Calculations on SrAg₂F₄ in I4/mcm, No. 140 with r²SCAN+rVV10 yield a mass density of 5.65 g/cm3 and a cohesive energy of 4.11 eV/atom.